DFT results

crystal; space group; case; method; lowest optical-branch frequency at the BZ center (negative for an imaginary mode) [cm-1]
Ga2SeS; R3m; +1% [1-100] uniaxial strain; rVV10; 20.75